β-silicon nitride, arsenic interstitial (As_{i}), in the most stable geometry along its diffusion pathway / HSE06 (remark: not checked against measurements) / Ω_rel for q = -1 with E_F at the valence-band maximum: 5.7 Å3 / ΔV_rel (q = -1, E_F = E_C): 3.4 Å3
cubic yttria in Ia-3, no. 206, complex formed by an yttrium-site vacancy and a titanium atom occupying an yttrium lattice site (VY–TiY), in the most stable geometry along its diffusion pathway / HSE06 (remark: a rival form or path lies close; not checked against measurements) / Ω_rel for q = -2 with E_F at the valence-band maximum: -2.6 Å3 / ΔV_rel (q = -2, E_F = E_C): -11.8 Å3
4H-silicon carbide in P63mc, no. 186, antimony interstitial (Sb_{i}), in the most stable geometry along its diffusion pathway / HSE06 (remark: a rival form or path lies close; not checked against measurements) / Ω_rel for q = +3 with E_F at the valence-band maximum: 20.5 Å3 / ΔV_rel (q = +3, E_F = E_C): 21.6 Å3
monoclinic IGZO in P2/m, no. 10, complex formed by a hydrogen interstitial and a zinc-site vacancy (H_{i}–V_{Zn}), cations ordered, energetically most favourable configuration at each charge / DD-r2SCAN (remark: not checked against measurements) / Ω_rel for q = -1 with E_F at the valence-band maximum: -3.2 Å3 / ΔV_rel (q = -1, E_F = E_C): -6.9 Å3 / slope of defect formation energy vs. (001) biaxial tensile strain, charge state -1, Fermi level at VBM: -118 meV/% / strain sensitivity of the charged-state formation energy at the VBM, q = -1, uniaxial tensile stress along [100], signed per unit tensile strain: -31 meV/%